First-principles data

r2SCAN predicts that a V_O–F complex near the o-Hf0.5Zr0.5O2(100)/a-Al2O3 interface (within non-crystalline Al2O3, 0.0 Å from interface no. 1) (remark: one site in one model; not checked against measurements) has a binding energy (positive if bound) relative to interstitial F 6.0 Å into the orthorhombic Hf0.5Zr0.5O2 (Fermi level at the CBM of orthorhombic Hf0.5Zr0.5O2) of 1.30 eV.